the aqueous reaction HCl + GaCl2(SbH2)(H2O) → GaCl3(H2O) + SbH3, undissociated molecules at 1 mol/L in pure water, no explicit solvent | PBE0-D3(BJ)/SMD//B3LYP-D4 (remark: checked against only a few measurements) | free energy of reaction ΔG_r (T = 25 °C) -41.2 kJ/mol